Relaxed structures from a DFT study of these cases:
- Si(NCO)4 adsorbed on a full inhibitor layer of (dimethylamino)trimethylsilane (bound by SiMe3(NMe2) → SiC5H14N* + ½ H2; 1.9 per nm²) on bare Ru(0001)
- the reaction Si(NCO)4 → Si(NCO)3* + NCO* at a full inhibitor layer of (dimethylamino)trimethylsilane (bound by SiMe3(NMe2) → SiC5H14N* + ½ H2; 1.9 per nm²) on bare Ru(0001)
- the reaction [C5H14NSi]* + Si(NCO)4 → NCO* + [C5H14NSi]Si(NCO)3* at a full inhibitor layer of (dimethylamino)trimethylsilane (bound by SiMe3(NMe2) → SiC5H14N* + ½ H2; 1.9 per nm²) on bare Ru(0001)
- Si(NCO)4 adsorbed on a full inhibitor layer of (dimethylamino)trimethylsilane (bound by SiMe3(NMe2) → SiC5H14N* + ½ H2; 1.9 per nm²), less one molecule per cell, on bare Ru(0001)
- the reaction Si(NCO)4 → Si(NCO)3* + NCO* at a full inhibitor layer of (dimethylamino)trimethylsilane (bound by SiMe3(NMe2) → SiC5H14N* + ½ H2; 1.9 per nm²), less one molecule per cell, on bare Ru(0001)

They can include metastable forms and reference structures, such as a clean host or a free molecule. Learned potentials proposed many of the starting structures, and made any amorphous part.

A slab (C14H28N6O4Ru100Si3), relaxed in r2SCAN+rVV10 with the first 50 atoms held:
155
Lattice="13.485 0 0 -6.7425 11.6784 0 0 0 25" pbc="T T F"
Ru 0 1.557 6
Ru 2.697 1.557 6
Ru 5.394 1.557 6
Ru 8.091 1.557 6
Ru 10.788 1.557 6
Ru -1.349 3.893 6
Ru 1.348 3.893 6
Ru 4.045 3.893 6
Ru 6.742 3.893 6
Ru 9.439 3.893 6
Ru -2.697 6.229 6
Ru 0 6.229 6
Ru 2.697 6.229 6
Ru 5.394 6.229 6
Ru 8.091 6.229 6
Ru -4.046 8.564 6
Ru -1.349 8.564 6
Ru 1.348 8.564 6
Ru 4.045 8.564 6
Ru 6.742 8.564 6
Ru -5.394 10.9 6
Ru -2.697 10.9 6
Ru 0 10.9 6
Ru 2.697 10.9 6
Ru 5.394 10.9 6
Ru 1.348 0.779 8.126
Ru 4.045 0.779 8.126
Ru 6.742 0.779 8.126
Ru 9.439 0.779 8.126
Ru 12.136 0.779 8.126
Ru 0 3.114 8.126
Ru 2.697 3.114 8.126
Ru 5.394 3.114 8.126
Ru 8.091 3.114 8.126
Ru 10.788 3.114 8.126
Ru -1.349 5.45 8.126
Ru 1.348 5.45 8.126
Ru 4.045 5.45 8.126
Ru 6.742 5.45 8.126
Ru 9.439 5.45 8.126
Ru -2.697 7.786 8.126
Ru 0 7.786 8.126
Ru 2.697 7.786 8.126
Ru 5.394 7.786 8.126
Ru 8.091 7.786 8.126
Ru -4.046 10.121 8.126
Ru -1.349 10.121 8.126
Ru 1.348 10.121 8.126
Ru 4.045 10.121 8.126
Ru 6.742 10.121 8.126
Ru 8.096 1.54 10.214
Ru 0.008 1.571 10.249
Ru 2.696 1.566 10.233
Ru 5.401 1.571 10.249
Ru 8.079 6.225 10.232
Ru -4.034 8.585 10.239
Ru -1.348 8.558 10.238
Ru 6.721 8.563 10.242
Ru -5.383 10.916 10.238
Ru -2.692 10.891 10.231
Ru 5.381 10.894 10.243
Ru 10.774 1.559 10.252
Ru -1.338 3.888 10.264
Ru 1.349 3.886 10.268
Ru 4.044 3.899 10.263
Ru 6.741 3.89 10.258
Ru 9.438 3.874 10.254
Ru -2.681 6.232 10.255
Ru 0.003 6.227 10.257
Ru 2.696 6.225 10.269
Ru 5.389 6.231 10.255
Ru 1.34 8.566 10.269
Ru 4.039 8.563 10.252
Ru 0.009 10.882 10.252
Ru 2.693 10.887 10.258
Ru 12.132 0.746 12.286
Ru 1.306 0.761 12.332
Ru 4.038 0.768 12.294
Ru 6.707 0.79 12.286
Ru 9.448 0.789 12.286
Ru 2.725 3.121 12.298
Ru 5.355 3.139 12.303
Ru 10.79 3.101 12.297
Ru 4.06 5.45 12.31
Ru 9.417 5.42 12.28
Ru -1.336 5.475 12.29
Ru 1.357 5.463 12.304
Ru -0.03 7.768 12.3
Ru 2.707 7.765 12.302
Ru 5.375 7.789 12.3
Ru 8.11 7.801 12.267
Ru 4.056 10.083 12.285
Ru 6.731 10.14 12.296
Ru -1.322 10.18 12.331
Ru -0.001 3.14 12.409
Ru 8.098 3.104 12.365
Ru 6.789 5.453 12.38
Ru -2.739 7.76 12.36
Ru -4.045 10.125 12.358
Ru 1.381 10.102 12.408
C 0.057 0.201 14.014
N -4.181 7.868 14.031
C -1.169 11.501 14.038
N 8.212 5.329 14.057
H 12.412 0.422 14.156
H 6.293 0.718 14.178
C 8.248 3.933 14.249
C -4.158 9.265 14.213
H 4.632 0.214 14.48
H 6.889 10.867 14.468
N -0.089 3.06 14.7
H -1.911 4.135 14.737
N 1.409 10.245 14.698
H 3.221 11.332 14.719
H 8.506 0.683 14.762
H 11.373 2.369 14.759
H -0.896 7.958 14.83
H 3.024 2.15 14.864
H 1.697 4.179 14.987
H 0.203 5.137 14.968
H 1.568 8.142 14.973
H 3.112 9.016 14.961
C -1.501 3.198 15.134
Si 8.663 6.647 15.09
C 2.204 11.424 15.122
Si 0.626 1.474 15.274
O 8.373 3.369 15.317
C 0.653 4.196 15.303
C 2.069 9.056 15.293
O -4.228 9.82 15.3
Si -0.317 10.376 15.284
C 2.441 1.641 15.635
C -0.998 8.685 15.643
H 2.821 0.618 15.729
H -2.066 8.795 15.851
N 7.328 7.269 15.953
C 6.536 8.172 15.966
O 5.735 9.02 16.044
H -1.583 3.225 16.226
H 2.274 11.481 16.214
N 9.793 6.144 16.251
H 0.595 4.164 16.399
H 2.062 9.113 16.39
H -0.52 8.279 16.539
H 2.592 2.154 16.589
H 6.745 0.655 16.82
H 12.238 0.793 16.801
C -2.636 5.96 16.777
C -0.183 1.014 16.898
C -0.321 11.294 16.915
H 0.307 0.106 17.261
O -1.623 5.754 17.326
H -1.348 11.299 17.291
H -0.059 1.785 17.663
H 0.298 10.807 17.674

A slab (C10H28N2Ru100Si2), relaxed in r2SCAN+rVV10 with the first 50 atoms held:
142
Lattice="13.485 0 0 -6.7425 11.6784 0 0 0 25" pbc="T T F"
Ru 0 1.557 6
Ru 2.697 1.557 6
Ru 5.394 1.557 6
Ru 8.091 1.557 6
Ru 10.788 1.557 6
Ru -1.349 3.893 6
Ru 1.348 3.893 6
Ru 4.045 3.893 6
Ru 6.742 3.893 6
Ru 9.439 3.893 6
Ru -2.697 6.229 6
Ru 0 6.229 6
Ru 2.697 6.229 6
Ru 5.394 6.229 6
Ru 8.091 6.229 6
Ru -4.046 8.564 6
Ru -1.349 8.564 6
Ru 1.348 8.564 6
Ru 4.045 8.564 6
Ru 6.742 8.564 6
Ru -5.394 10.9 6
Ru -2.697 10.9 6
Ru 0 10.9 6
Ru 2.697 10.9 6
Ru 5.394 10.9 6
Ru 1.348 0.779 8.126
Ru 4.045 0.779 8.126
Ru 6.742 0.779 8.126
Ru 9.439 0.779 8.126
Ru 12.136 0.779 8.126
Ru 0 3.114 8.126
Ru 2.697 3.114 8.126
Ru 5.394 3.114 8.126
Ru 8.091 3.114 8.126
Ru 10.788 3.114 8.126
Ru -1.349 5.45 8.126
Ru 1.348 5.45 8.126
Ru 4.045 5.45 8.126
Ru 6.742 5.45 8.126
Ru 9.439 5.45 8.126
Ru -2.697 7.786 8.126
Ru 0 7.786 8.126
Ru 2.697 7.786 8.126
Ru 5.394 7.786 8.126
Ru 8.091 7.786 8.126
Ru -4.046 10.121 8.126
Ru -1.349 10.121 8.126
Ru 1.348 10.121 8.126
Ru 4.045 10.121 8.126
Ru 6.742 10.121 8.126
Ru 2.695 1.565 10.24
Ru 5.396 1.568 10.245
Ru 8.096 1.559 10.246
Ru 6.742 3.894 10.247
Ru -0.002 6.226 10.249
Ru -1.346 8.56 10.226
Ru 4.046 8.566 10.25
Ru -2.698 10.888 10.249
Ru 0.008 10.888 10.249
Ru 5.386 10.89 10.245
Ru 0.006 1.568 10.253
Ru 10.776 1.562 10.251
Ru -1.341 3.887 10.259
Ru 1.347 3.887 10.263
Ru 4.045 3.893 10.256
Ru 9.437 3.898 10.261
Ru -2.7 6.225 10.252
Ru 2.696 6.228 10.257
Ru 5.394 6.232 10.252
Ru 8.092 6.231 10.252
Ru -4.049 8.565 10.251
Ru 1.342 8.57 10.26
Ru 6.74 8.558 10.261
Ru -5.386 10.908 10.256
Ru 2.687 10.895 10.257
Ru 12.124 0.749 12.294
Ru 1.298 0.761 12.336
Ru 4.042 0.768 12.299
Ru 6.72 0.797 12.299
Ru 9.441 0.802 12.294
Ru 2.721 3.12 12.296
Ru 8.098 3.126 12.304
Ru 10.748 3.123 12.297
Ru 5.383 3.154 12.301
Ru 4.048 5.449 12.306
Ru 6.742 5.443 12.306
Ru -1.362 5.48 12.291
Ru 1.354 5.47 12.295
Ru 9.439 5.457 12.305
Ru -2.704 7.786 12.299
Ru -0.02 7.761 12.289
Ru 2.712 7.767 12.296
Ru 5.388 7.777 12.309
Ru 8.098 7.781 12.305
Ru -4.045 10.08 12.302
Ru 4.042 10.093 12.288
Ru 6.76 10.112 12.32
Ru -1.355 10.167 12.331
Ru 0.011 3.145 12.407
Ru 1.372 10.092 12.411
C 0.046 0.227 14.034
C -1.176 11.521 14.024
H 12.393 0.449 14.155
H 6.343 0.698 14.168
H 4.649 0.297 14.46
H 6.865 10.882 14.472
N 0.01 3.113 14.725
N 1.31 10.077 14.728
H 11.428 2.607 14.845
H -1.707 4.343 14.819
H 3.227 10.948 14.849
H 8.64 0.441 14.881
H 3.053 2.015 14.943
H 1.894 4.081 14.941
H 0.491 5.16 14.903
H -1.159 7.975 14.856
H 1.206 7.962 14.923
H 2.844 8.634 14.926
C -1.367 3.377 15.206
C 2.218 11.134 15.233
Si 0.616 1.487 15.29
C 0.861 4.196 15.271
C 1.816 8.794 15.273
Si -0.413 10.35 15.269
C -1.284 8.742 15.625
C 2.431 1.541 15.706
H -2.359 8.945 15.682
H 2.768 0.504 15.806
H -1.404 3.406 16.302
H 2.252 11.136 16.33
H 0.825 4.207 16.371
H 1.82 8.81 16.373
H -0.963 8.339 16.59
H 2.594 2.043 16.664
H 6.791 0.587 16.832
H 12.164 0.94 16.8
C -0.245 1.086 16.912
C -0.361 11.257 16.914
H 0.176 0.153 17.298
H -1.387 11.349 17.282
H -0.083 1.853 17.675
H 0.207 10.716 17.675

A slab (C14H28N6O4Ru100Si3), relaxed in r2SCAN+rVV10 with the first 50 atoms held:
155
Lattice="13.485 0 0 -6.7425 11.6784 0 0 0 25" pbc="T T F"
Ru 0 1.557 6
Ru 2.697 1.557 6
Ru 5.394 1.557 6
Ru 8.091 1.557 6
Ru 10.788 1.557 6
Ru -1.349 3.893 6
Ru 1.348 3.893 6
Ru 4.045 3.893 6
Ru 6.742 3.893 6
Ru 9.439 3.893 6
Ru -2.697 6.229 6
Ru 0 6.229 6
Ru 2.697 6.229 6
Ru 5.394 6.229 6
Ru 8.091 6.229 6
Ru -4.046 8.564 6
Ru -1.349 8.564 6
Ru 1.348 8.564 6
Ru 4.045 8.564 6
Ru 6.742 8.564 6
Ru -5.394 10.9 6
Ru -2.697 10.9 6
Ru 0 10.9 6
Ru 2.697 10.9 6
Ru 5.394 10.9 6
Ru 1.348 0.779 8.126
Ru 4.045 0.779 8.126
Ru 6.742 0.779 8.126
Ru 9.439 0.779 8.126
Ru 12.136 0.779 8.126
Ru 0 3.114 8.126
Ru 2.697 3.114 8.126
Ru 5.394 3.114 8.126
Ru 8.091 3.114 8.126
Ru 10.788 3.114 8.126
Ru -1.349 5.45 8.126
Ru 1.348 5.45 8.126
Ru 4.045 5.45 8.126
Ru 6.742 5.45 8.126
Ru 9.439 5.45 8.126
Ru -2.697 7.786 8.126
Ru 0 7.786 8.126
Ru 2.697 7.786 8.126
Ru 5.394 7.786 8.126
Ru 8.091 7.786 8.126
Ru -4.046 10.121 8.126
Ru -1.349 10.121 8.126
Ru 1.348 10.121 8.126
Ru 4.045 10.121 8.126
Ru 6.742 10.121 8.126
Ru 0.003 1.567 10.237
Ru 2.699 1.563 10.234
Ru 5.4 1.561 10.247
Ru 8.088 1.551 10.246
Ru 10.774 1.56 10.246
Ru 5.387 6.231 10.204
Ru -4.036 8.567 10.226
Ru -1.345 8.559 10.245
Ru 4.034 8.56 10.228
Ru 6.747 8.562 10.24
Ru -2.686 10.894 10.246
Ru -1.341 3.891 10.258
Ru 1.343 3.889 10.26
Ru 4.058 3.902 10.264
Ru 6.745 3.901 10.269
Ru 9.43 3.9 10.283
Ru -2.698 6.226 10.267
Ru -0.004 6.21 10.255
Ru 2.691 6.227 10.258
Ru 8.088 6.233 10.25
Ru 1.338 8.564 10.26
Ru -5.394 10.915 10.256
Ru 0.003 10.891 10.256
Ru 2.69 10.896 10.261
Ru 5.386 10.884 10.254
Ru 1.341 0.748 12.302
Ru 4.063 0.788 12.273
Ru 6.711 0.788 12.275
Ru 9.467 0.761 12.282
Ru 12.088 0.761 12.258
Ru 2.733 3.116 12.302
Ru 5.375 3.11 12.303
Ru 10.8 3.112 12.284
Ru -1.354 5.444 12.288
Ru 1.373 5.443 12.292
Ru 3.998 5.431 12.308
Ru -0.011 7.74 12.317
Ru 2.69 7.748 12.283
Ru -2.721 7.772 12.277
Ru 8.101 7.811 12.343
Ru -4.063 10.105 12.279
Ru -1.38 10.127 12.339
Ru 4.06 10.121 12.28
Ru 6.762 10.169 12.32
Ru 8.101 3.047 12.38
Ru 0 3.08 12.398
Ru 9.498 5.46 12.381
Ru 5.332 7.816 12.399
Ru 1.352 10.114 12.37
Ru 6.716 5.433 12.47
N 6.795 7.125 13.721
C 1.118 0.011 14.286
H 0.218 7.127 14.313
Si 7.573 4.668 14.446
C 5.732 7.698 14.372
C -1.594 10.294 14.457
H 9.269 0.215 14.619
N 8.184 2.988 14.646
H 3.025 3.168 14.572
N 1.419 10.094 14.623
H 6.951 11.112 14.556
N -0.062 2.852 14.672
H 11.326 3.139 14.659
H 2.503 8.258 14.72
H -4.763 11.114 14.669
H 11.836 1.433 14.776
N 9.128 5.492 14.755
H 3.504 9.725 14.759
H -2.496 9.77 14.804
H -1.686 11.342 14.778
H 7.51 0.415 14.86
H 1.162 4.57 14.946
H -0.587 4.864 14.983
C -1.416 2.454 15.103
C 2.559 9.284 15.103
C 1.631 11.467 15.105
C -0.129 7.636 15.241
Si 1.137 1.602 15.27
H 3.603 1.687 15.326
C 0.204 4.172 15.288
C 9.478 6.527 15.283
Si -0.167 9.496 15.303
C 2.803 2.432 15.364
H -1.129 7.254 15.455
O 5.405 7.919 15.501
C 8.776 2.624 15.641
O -3.594 7.487 15.799
N 6.682 4.885 15.915
H 0.558 7.262 16.009
H 11.965 2.51 16.192
H 2.593 9.243 16.199
H 1.8 11.484 16.188
H 2.899 2.985 16.304
C 5.542 5.028 16.283
H 0.206 4.106 16.385
O 9.327 2.252 16.6
O 4.461 5.144 16.707
C 0.651 1.187 17.036
H -0.254 0.581 17.098
C -0.185 9.927 17.131
H -0.32 10.996 17.311
H 1.464 0.598 17.47
H -1.041 9.415 17.579
H 0.52 2.07 17.667
H 0.707 9.599 17.671

A slab (C14H28N6O4Ru100Si3), relaxed in r2SCAN+rVV10 with the first 50 atoms held:
155
Lattice="13.485 0 0 -6.7425 11.6784 0 0 0 25" pbc="T T F"
Ru 0 1.557 6
Ru 2.697 1.557 6
Ru 5.394 1.557 6
Ru 8.091 1.557 6
Ru 10.788 1.557 6
Ru -1.349 3.893 6
Ru 1.348 3.893 6
Ru 4.045 3.893 6
Ru 6.742 3.893 6
Ru 9.439 3.893 6
Ru -2.697 6.229 6
Ru 0 6.229 6
Ru 2.697 6.229 6
Ru 5.394 6.229 6
Ru 8.091 6.229 6
Ru -4.046 8.564 6
Ru -1.349 8.564 6
Ru 1.348 8.564 6
Ru 4.045 8.564 6
Ru 6.742 8.564 6
Ru -5.394 10.9 6
Ru -2.697 10.9 6
Ru 0 10.9 6
Ru 2.697 10.9 6
Ru 5.394 10.9 6
Ru 1.348 0.779 8.126
Ru 4.045 0.779 8.126
Ru 6.742 0.779 8.126
Ru 9.439 0.779 8.126
Ru 12.136 0.779 8.126
Ru 0 3.114 8.126
Ru 2.697 3.114 8.126
Ru 5.394 3.114 8.126
Ru 8.091 3.114 8.126
Ru 10.788 3.114 8.126
Ru -1.349 5.45 8.126
Ru 1.348 5.45 8.126
Ru 4.045 5.45 8.126
Ru 6.742 5.45 8.126
Ru 9.439 5.45 8.126
Ru -2.697 7.786 8.126
Ru 0 7.786 8.126
Ru 2.697 7.786 8.126
Ru 5.394 7.786 8.126
Ru 8.091 7.786 8.126
Ru -4.046 10.121 8.126
Ru -1.349 10.121 8.126
Ru 1.348 10.121 8.126
Ru 4.045 10.121 8.126
Ru 6.742 10.121 8.126
Ru 2.691 1.559 10.241
Ru 5.395 1.567 10.245
Ru 6.746 3.876 10.238
Ru 5.367 6.238 10.219
Ru 8.104 6.229 10.248
Ru 6.74 8.549 10.231
Ru -4.044 8.559 10.248
Ru -1.35 8.56 10.23
Ru 0.007 10.889 10.25
Ru 5.39 10.9 10.25
Ru 8.104 1.549 10.255
Ru 0.013 1.569 10.258
Ru 10.781 1.56 10.258
Ru -1.344 3.883 10.256
Ru 1.348 3.886 10.261
Ru 4.049 3.894 10.256
Ru 9.438 3.898 10.286
Ru -2.692 6.225 10.258
Ru -0.003 6.221 10.251
Ru 2.688 6.228 10.258
Ru 1.342 8.568 10.255
Ru 4.038 8.566 10.251
Ru -5.389 10.916 10.258
Ru -2.696 10.886 10.251
Ru 2.687 10.895 10.259
Ru 4.036 0.764 12.301
Ru 6.715 0.773 12.282
Ru 9.469 0.767 12.291
Ru 12.144 0.764 12.317
Ru 2.729 3.117 12.291
Ru 5.345 3.134 12.297
Ru 10.791 3.089 12.294
Ru 4.03 5.443 12.297
Ru 6.708 5.413 12.284
Ru -1.337 5.482 12.285
Ru 1.359 5.471 12.292
Ru -2.684 7.811 12.291
Ru -0.023 7.765 12.281
Ru 2.713 7.767 12.29
Ru 5.385 7.772 12.337
Ru 8.082 7.797 12.316
Ru -4.022 10.108 12.293
Ru 4.022 10.124 12.279
Ru 6.753 10.081 12.292
Ru -1.356 10.164 12.34
Ru 1.296 0.759 12.355
Ru 8.104 3.064 12.367
Ru 0.013 3.173 12.408
Ru 9.479 5.485 12.363
Ru 1.37 10.069 12.405
N 6.703 8.463 13.902
C -1.144 11.511 14.038
C 0.101 0.44 14.14
H 12.449 0.631 14.22
H 6.375 0.685 14.162
Si 7.492 4.941 14.368
H 4.686 0.291 14.481
N 9.145 5.6 14.646
H 6.946 11.13 14.611
N 7.903 3.203 14.675
N 0.024 3.314 14.717
H -1.724 4.485 14.717
N 1.327 9.986 14.71
H 8.801 0.292 14.802
H 11.466 2.737 14.84
H 0.426 5.383 14.823
H 3.302 10.715 14.85
H 3.078 2.266 14.884
H 1.873 4.355 14.902
H 1.101 7.879 14.893
H -1.244 8.025 14.885
H 2.779 8.451 14.854
C 6.921 8.597 15.091
C -1.364 3.552 15.168
C 0.834 4.445 15.223
C 1.77 8.671 15.23
C 2.3 10.983 15.204
Si -0.374 10.346 15.287
Si 0.658 1.733 15.354
C 8.6 2.743 15.556
C 9.781 5.991 15.602
C 2.485 1.841 15.7
C -1.311 8.788 15.665
N 6.659 5.38 15.841
H -2.371 9.048 15.755
H 2.843 0.818 15.863
C 5.553 5.798 16.083
O 7.138 8.768 16.231
H -1.426 3.643 16.259
H 0.796 4.497 16.321
H 1.811 8.674 16.328
H 2.314 11.031 16.3
O 9.254 2.266 16.398
O 4.499 6.208 16.377
O -3.058 6.361 16.498
H 2.675 2.413 16.613
H -0.995 8.354 16.617
H 6.959 0.582 16.817
H 12.244 1.241 16.921
C -0.246 11.277 16.912
C -0.162 1.384 17.004
H -1.262 11.425 17.292
H 0.262 0.458 17.405
H 0.023 2.171 17.741
H 0.303 10.715 17.673

A slab (C10H28N2Ru100Si2), relaxed in r2SCAN+rVV10 with the first 50 atoms held:
142
Lattice="13.485 0 0 -6.7425 11.6784 0 0 0 25" pbc="T T F"
Ru 0 1.557 6
Ru 2.697 1.557 6
Ru 5.394 1.557 6
Ru 8.091 1.557 6
Ru 10.788 1.557 6
Ru -1.349 3.893 6
Ru 1.348 3.893 6
Ru 4.045 3.893 6
Ru 6.742 3.893 6
Ru 9.439 3.893 6
Ru -2.697 6.229 6
Ru 0 6.229 6
Ru 2.697 6.229 6
Ru 5.394 6.229 6
Ru 8.091 6.229 6
Ru -4.046 8.564 6
Ru -1.349 8.564 6
Ru 1.348 8.564 6
Ru 4.045 8.564 6
Ru 6.742 8.564 6
Ru -5.394 10.9 6
Ru -2.697 10.9 6
Ru 0 10.9 6
Ru 2.697 10.9 6
Ru 5.394 10.9 6
Ru 1.348 0.779 8.126
Ru 4.045 0.779 8.126
Ru 6.742 0.779 8.126
Ru 9.439 0.779 8.126
Ru 12.136 0.779 8.126
Ru 0 3.114 8.126
Ru 2.697 3.114 8.126
Ru 5.394 3.114 8.126
Ru 8.091 3.114 8.126
Ru 10.788 3.114 8.126
Ru -1.349 5.45 8.126
Ru 1.348 5.45 8.126
Ru 4.045 5.45 8.126
Ru 6.742 5.45 8.126
Ru 9.439 5.45 8.126
Ru -2.697 7.786 8.126
Ru 0 7.786 8.126
Ru 2.697 7.786 8.126
Ru 5.394 7.786 8.126
Ru 8.091 7.786 8.126
Ru -4.046 10.121 8.126
Ru -1.349 10.121 8.126
Ru 1.348 10.121 8.126
Ru 4.045 10.121 8.126
Ru 6.742 10.121 8.126
Ru 2.695 1.565 10.241
Ru 5.395 1.568 10.246
Ru 8.096 1.559 10.244
Ru 6.741 3.894 10.247
Ru -0.002 6.227 10.248
Ru -4.049 8.565 10.25
Ru -1.346 8.559 10.226
Ru 4.046 8.565 10.249
Ru -2.698 10.888 10.248
Ru 0.008 10.888 10.249
Ru 5.385 10.891 10.246
Ru 0.006 1.567 10.253
Ru 10.776 1.561 10.253
Ru -1.341 3.887 10.258
Ru 1.347 3.886 10.263
Ru 4.045 3.893 10.256
Ru 9.438 3.897 10.261
Ru -2.7 6.226 10.253
Ru 2.696 6.228 10.257
Ru 5.394 6.231 10.251
Ru 8.091 6.231 10.25
Ru 1.341 8.57 10.26
Ru 6.74 8.559 10.263
Ru -5.385 10.907 10.257
Ru 2.687 10.895 10.257
Ru 12.125 0.747 12.294
Ru 1.3 0.759 12.337
Ru 4.043 0.766 12.302
Ru 6.722 0.799 12.299
Ru 9.441 0.803 12.295
Ru 2.722 3.12 12.297
Ru 8.099 3.126 12.303
Ru 10.749 3.124 12.298
Ru 5.383 3.155 12.301
Ru 4.047 5.449 12.306
Ru 6.742 5.443 12.304
Ru -1.361 5.481 12.291
Ru 1.355 5.469 12.295
Ru 9.438 5.457 12.303
Ru -2.703 7.784 12.299
Ru -0.02 7.76 12.289
Ru 2.711 7.766 12.296
Ru 5.387 7.777 12.309
Ru 8.098 7.782 12.306
Ru -4.045 10.079 12.301
Ru 4.043 10.092 12.287
Ru 6.76 10.112 12.32
Ru -1.354 10.165 12.331
Ru 0.01 3.143 12.405
Ru 1.371 10.092 12.412
C 0.051 0.233 14.04
C -1.18 11.526 14.018
H 12.4 0.458 14.16
H 6.342 0.7 14.165
H 4.646 0.307 14.453
H 6.869 10.888 14.478
N -0.006 3.115 14.721
N 1.303 10.081 14.729
H 11.426 2.555 14.833
H -1.756 4.299 14.803
H 3.215 10.963 14.846
H 8.621 0.448 14.885
H 3.056 2.051 14.907
H 1.854 4.127 14.944
H 0.423 5.172 14.907
H -1.163 7.977 14.858
H 1.207 7.967 14.926
H 2.842 8.646 14.931
C -1.392 3.344 15.196
C 2.206 11.142 15.233
Si 0.627 1.502 15.288
C 0.818 4.216 15.273
C 1.813 8.802 15.276
Si -0.422 10.353 15.264
C -1.294 8.747 15.623
C 2.445 1.588 15.685
H -2.369 8.949 15.674
H 2.797 0.558 15.809
H -1.436 3.375 16.291
H 2.244 11.141 16.33
H 0.781 4.223 16.372
H 1.816 8.818 16.376
H 2.609 2.115 16.63
H -0.977 8.35 16.592
H 6.776 0.594 16.825
H 12.206 0.915 16.823
C -0.207 1.095 16.923
C -0.373 11.263 16.908
H 0.245 0.179 17.315
H -1.4 11.353 17.275
H -0.06 1.875 17.675
H 0.196 10.724 17.671
